Calculated properties

At the r2SCAN+rVV10 level, a Ta atom (in H7N3Ta; bonded to 3 N, and to 2 N of the surface) of the adsorbed product of the step N-H* + N-Ta(NH2)4* → (N)2Ta(NH2)3* + NH3 (earlier: TaCl5 binds at N-H and loses Cl as HCl, then NH3 replaces the grafted group's Cl with NH2, releasing HCl (four times)) on AlN(101̄0) with one NH₂ adsorbed at each top-layer Al site and one H at each top-layer N site (coverage 1.08 per nm²) (remark: one NH2 had gained or lost an atom beforehand, which the equation doesn't show; the product may have lower forms) shows a shortest Ta–N bond length of 2.02 Å, a max. Ta-N bond distance of 2.59 Å, a d_min(Ta_ads–N_surf) of 1.80 Å, a longest Ta–N bond length to the surface of 1.98 Å and a height above the topmost non-hydrogen atom of the adsorbate-free surface of 1.2 Å.
At the r2SCAN+rVV10 level, a Ta atom (in C10H31N5Ta; bonded to 5 N, and to O of the surface) of reacted Ta(NMe2)5 (turned into C10H31N5Ta (with H from the slab, on O)) on monoclinic ZrO₂(1̄11) hydroxylated to 4.5 bridged OH groups/nm² (coverage 0.75 per nm²) (remark: other products may be lower) shows a shortest Ta–N bond length of 2.00 Å, a max. Ta-N bond distance of 2.36 Å, a Ta(adsorbate)-O(surface) bond distance of 2.13 Å and a height above the topmost non-hydrogen atom of the adsorbate-free surface of 2.9 Å.